DFT results

Calculations on Y2Cu3Si [P21/m] with r2SCAN, from the Fermi surface yield a mean free-carrier plasma frequency ωpl of 3.25 eV. With r2SCAN, from the Fermi surface, we obtain for Ir3Si [I4/mcm] a mean free-carrier plasma frequency ωpl of 2.57 eV. With r2SCAN, from the Fermi surface, we obtain for MnAl2Si [P63/mmc] a mean free-carrier plasma frequency ωpl of 3.08 eV. Calculations on LaGaAl [I41md] with r2SCAN, from the Fermi surface yield a mean free-carrier plasma frequency ωpl of 3.70 eV. Calculations on Cr3Ni12Zn [P4/mmm] with r2SCAN, from the Fermi surface yield a mean free-carrier plasma frequency ωpl of 2.88 eV. Calculations on Cu2Al3 [P-3m1] with r2SCAN, from the Fermi surface yield a mean free-carrier plasma frequency ωpl of 6.22 eV. Calculations on Co4Ga3Ge [Im-3m] with r2SCAN, from the Fermi surface yield a mean free-carrier plasma frequency ωpl of 4.57 eV. Calculations on RbNi2Al9 [P6/mmm] with r2SCAN, from the Fermi surface yield a mean free-carrier plasma frequency ωpl of 3.63 eV. Calculations on GdIrIn [P-62m] with r2SCAN, from the Fermi surface yield a mean free-carrier plasma frequency ωpl of 2.48 eV. With r2SCAN, from the Fermi surface, we obtain for Sc3Ni2 [R-3] a mean free-carrier plasma frequency ωpl of 1.74 eV. With r2SCAN, from the Fermi surface, we obtain for Fe2Co13 [P-1] a mean free-carrier plasma frequency ωpl of 6.53 eV. With r2SCAN, from the Fermi surface, we obtain for LaIrCu [Imma] a mean free-carrier plasma frequency ωpl of 3.25 eV. Calculations on V2Mo2C3 [C2/m] with r2SCAN, from the Fermi surface yield a mean free-carrier plasma frequency ωpl of 4.22 eV. With r2SCAN, from the Fermi surface, we obtain for WMn2Ni9 [P4/mmm] a mean free-carrier plasma frequency ωpl of 2.79 eV. With r2SCAN, from the Fermi surface, we obtain for MnIr4Ga3 [Pmmm] a mean free-carrier plasma frequency ωpl of 3.49 eV. Calculations on UMn4Al8 [I4/mmm] with r2SCAN, from the Fermi surface yield a mean free-carrier plasma frequency ωpl of 3.54 eV. Calculations on ZrRh2Cu [P4/mmm] with r2SCAN+rVV10, from the Fermi surface yield a mean free-carrier plasma frequency ωpl of 4.35 eV. Calculations on NbSi [Cmcm] with r2SCAN, from the Fermi surface yield a mean free-carrier plasma frequency ωpl of 5.49 eV. With r2SCAN, from the Fermi surface, we obtain for NdPt3Cu2 [P6/mmm] a mean free-carrier plasma frequency ωpl of 4.46 eV. With r2SCAN, from the Fermi surface, we obtain for Lu2RuIr3 [P63/mmc] a mean free-carrier plasma frequency ωpl of 3.60 eV. Calculations on full-Heusler ScCo2Ga with r2SCAN, from the Fermi surface yield a mean free-carrier plasma frequency ωpl of 3.51 eV. With r2SCAN, from the Fermi surface, we obtain for Nb2W3Mo2 [I4/mmm] a mean free-carrier plasma frequency ωpl of 6.81 eV. With r2SCAN, from the Fermi surface, we obtain for Mg3Ta2Al18 [Fd-3m] a mean free-carrier plasma frequency ωpl of 2.38 eV. Calculations on NbRh7 [Fm-3m] with r2SCAN, from the Fermi surface yield a mean free-carrier plasma frequency ωpl of 6.53 eV.